DFT results

Sr3Cu2In7 (No. 166)
functional: r2SCAN meta-GGA
4d-projected local density of states at the Fermi level per eV per strontium atom: 0.45
3d-projected local density of states at the Fermi level per eV per copper atom: 0.075
5s-projected local density of states at the Fermi level per eV per indium atom: 0.069
5p-projected local density of states at the Fermi level per eV per indium atom: 0.37

Ca2Rh3ZnGe4 (No. 115)
functional: r2SCAN meta-GGA
3d-projected local density of states at the Fermi level per eV per calcium atom: 0.44
4d-projected local density of states at the Fermi level per eV per rhodium atom: 0.70
3d-projected local density of states at the Fermi level per eV per zinc atom: 0.020
4s-projected local density of states at the Fermi level per eV per germanium atom: 0.049
4p-projected local density of states at the Fermi level per eV per germanium atom: 0.51

Pd2TiIn (No. 123)
functional: r2SCAN meta-GGA
4d-projected local density of states at the Fermi level per eV per palladium atom: 0.19
3d-projected local density of states at the Fermi level per eV per titanium atom: 1.00
5s-projected local density of states at the Fermi level per eV per indium atom: 0.054
5p-projected local density of states at the Fermi level per eV per indium atom: 0.32

Ca2AgGe2 (C2/m)
functional: r2SCAN meta-GGA
3d-projected local density of states at the Fermi level per eV per calcium atom: 0.24
4d-projected local density of states at the Fermi level per eV per silver atom: 0.072
4s-projected local density of states at the Fermi level per eV per germanium atom: 0.012
4p-projected local density of states at the Fermi level per eV per germanium atom: 0.46

V4ZnInC2 (No. 187)
functional: r2SCAN meta-GGA
3d-projected local density of states at the Fermi level per eV per vanadium atom: 0.83
3d-projected local density of states at the Fermi level per eV per zinc atom: 0.018
5s-projected local density of states at the Fermi level per eV per indium atom: 0.008
5p-projected local density of states at the Fermi level per eV per indium atom: 0.12
2p-projected local density of states at the Fermi level per eV per carbon atom: 0.033

Ca5YSe6 (No. 12)
functional: r²SCAN+rVV10
3d-projected local density of states at the Fermi level per eV per calcium atom: 0.27
4d-projected local density of states at the Fermi level per eV per yttrium atom: 0.81
4p-projected local density of states at the Fermi level per eV per selenium atom: 0.025

Ca2Pd4As3 (No. 119)
functional: r2SCAN meta-GGA
3d-projected local density of states at the Fermi level per eV per calcium atom: 0.19
4d-projected local density of states at the Fermi level per eV per palladium atom: 0.32
4s-projected local density of states at the Fermi level per eV per arsenic atom: 0.026
4p-projected local density of states at the Fermi level per eV per arsenic atom: 0.44

Pt2Ga5 (C2/c)
functional: r2SCAN meta-GGA
5d-projected local density of states at the Fermi level per eV per platinum atom: 0.12
4s-projected local density of states at the Fermi level per eV per gallium atom: 0.037
4p-projected local density of states at the Fermi level per eV per gallium atom: 0.16

ScCoC (No. 12)
functional: r2SCAN meta-GGA
3d-projected local density of states at the Fermi level per eV per scandium atom: 0.39
3d-projected local density of states at the Fermi level per eV per cobalt atom: 0.42
2p-projected local density of states at the Fermi level per eV per carbon atom: 0.14

Lu13Ni6In (R-3m)
functional: r2SCAN meta-GGA
5d-projected local density of states at the Fermi level per eV per lutetium atom: 1.00
4f-projected local density of states at the Fermi level per eV per lutetium atom: 0.004
3d-projected local density of states at the Fermi level per eV per nickel atom: 0.33
5s-projected local density of states at the Fermi level per eV per indium atom: 0.018
5p-projected local density of states at the Fermi level per eV per indium atom: 0.63

LaIr2Al3 (No. 63)
functional: r2SCAN meta-GGA
5d-projected local density of states at the Fermi level per eV per lanthanum atom: 0.61
4f-projected local density of states at the Fermi level per eV per lanthanum atom: 0.081
5d-projected local density of states at the Fermi level per eV per iridium atom: 0.36
3p-projected local density of states at the Fermi level per eV per aluminum atom: 0.25

SrIn12Bi6 (No. 148)
functional: r²SCAN+rVV10
4d-projected local density of states at the Fermi level per eV per strontium atom: 0.41
5s-projected local density of states at the Fermi level per eV per indium atom: 0.11
5p-projected local density of states at the Fermi level per eV per indium atom: 0.29
6s-projected local density of states at the Fermi level per eV per bismuth atom: 0.033
6p-projected local density of states at the Fermi level per eV per bismuth atom: 0.54

Y6SnSi2Te3 (No. 12)
functional: r²SCAN+rVV10
4d-projected local density of states at the Fermi level per eV per yttrium atom: 0.17
5s-projected local density of states at the Fermi level per eV per tin atom: 0.00
5p-projected local density of states at the Fermi level per eV per tin atom: 0.24
3p-projected local density of states at the Fermi level per eV per silicon atom: 0.11
5s-projected local density of states at the Fermi level per eV per tellurium atom: 0.001
5p-projected local density of states at the Fermi level per eV per tellurium atom: 0.054

MnIrO4 (Cmmm)
functional: r²SCAN+U
3d-projected local density of states at the Fermi level per eV per manganese atom: 0.23
5d-projected local density of states at the Fermi level per eV per iridium atom: 0.40
2p-projected local density of states at the Fermi level per eV per oxygen atom: 0.14

Y4PSe2 (No. 166)
functional: r²SCAN+rVV10
4d-projected local density of states at the Fermi level per eV per yttrium atom: 0.57
3p-projected local density of states at the Fermi level per eV per phosphorus atom: 0.061
4p-projected local density of states at the Fermi level per eV per selenium atom: 0.049

DyPt2In (No. 194)
functional: r2SCAN meta-GGA
5d-projected local density of states at the Fermi level per eV per dysprosium atom: 0.58
5d-projected local density of states at the Fermi level per eV per platinum atom: 0.22
5s-projected local density of states at the Fermi level per eV per indium atom: 0.048
5p-projected local density of states at the Fermi level per eV per indium atom: 0.74